First-principles data

Within SCAN, MoW3O12 in Pm (-0.8% biaxial strain in the (001) plane) is found to have a computed lowest direct bandgap of 1.796 eV.
SrTiIrIn in F-43m was studied in N12, where its computed lowest direct bandgap equals 0.757 eV.
Within DD-r2SCANH, ordered CaHg0.5Zn0.5Te2 in R3m is found to have a computed lowest direct bandgap of 1.677 eV.
Cs3H2F in Immm was studied in LDA, where its computed lowest direct bandgap equals 2.489 eV.